{"formula": "PdZn8", "sg": "I4/mmm", "case": "(110) surface, 11.5 Å film", "xc": "BEEF-vdW", "work function [eV]": 4.51}
{"formula": "Ag1 Co2 Cu1(11-20)", "sg": "R-3m", "case": "6.5 Å film", "xc": "EAM (force field)", "surface energy [J/m2]": 1.53}
{"formula": "Al1 Nb1 Ni2", "sg": "P4/mmm", "case": "Au at the Ni position, 12.5% Au", "xc": "HSEsol", "density of states within about 0.4 eV of the Fermi level [states/eV per atom]": 0.492}
{"formula": "Ag2 Ba1 S1 Se1 Sn1 Te2", "sg": "P1", "xc": "r²SCAN", "hole mass (harmonic mean over directions) [m_e]": 0.473}
{"formula": "Ca1 Zn1", "sg": "P63/mmc", "case": "Li at the Zn position (site 2 of 2), 1 in 16", "xc": "GGA-PBEsol", "density of states within about 0.4 eV of the Fermi level [states/eV per atom]": 0.760}
{"formula": "As4 Mo1 V1(0 1 0)", "sg": "Cm", "case": "8.2 Å film", "xc": "r²SCAN+SOC", "work function [eV]": 4.70}
{"formula": "LiNbO3-type zinc metatitanate", "sg": "R3c", "case": "Mo at the Ti position, 1 in 8", "xc": "r²SCAN", "remark": "doubtful: two programs disagree under PBEsol", "largest spin moment on one atom [μB]": 1.568}
{"formula": "A15 V3Au", "sg": "Pm-3n", "case": "La at the vanadium position, 1 in 24", "xc": "r²SCAN", "lattice constant a [Å]": 4.906, "mean distance from the doped site to its 14 nearest neighbours [Å]": 2.992, "change in volume per atom [%]": 4.116}
{"formula": "Au2 Ga2 Sb1", "sg": "P63/mmc", "case": "neutral Sb vacancy, 30-atom cell, from the pure elements", "xc": "LDA", "remark": "doubtful: it includes the strain energy of another functional's geometry", "formation energy [eV]": 1.14}
{"formula": "Ag1 Bi1 Pb1", "sg": "Cmc21", "xc": "MACE-MPA-0 (machine-learned potential)", "volume [Å³/atom]": 29.1}
{"formula": "B6 Sc2 Ti1(10-10)", "sg": "P6/mmm", "case": "9.3 Å film", "xc": "r²SCAN", "mean distance to the nearest neighbour [Å]": 1.951, "distance between the film's outermost nuclei [Å]": 8.035, "shortest distance between two atoms [Å]": 1.609}
{"formula": "NaBi2NbO6", "sg": "P21/c", "xc": "GGA-PBEsol", "shear modulus (Hill average) [GPa]": 41.76, "Young's modulus (Hill average) [GPa]": 107.5, "Poisson's ratio (Hill average)": 0.287, "longitudinal speed of sound in a polycrystal [km/s]": 4.264, "transverse speed of sound in a polycrystal [km/s]": 2.329}